Computed values

| compound | symmetry | functional | remark | highest Γ-point phonon frequency [cm^-1] |
|---|---|---|---|---|
| trigonal InAuAgSn | P3m1, no. 156 | PET-MAD-S 1.6 (machine-learned potential) | without LO-TO splitting | 170 |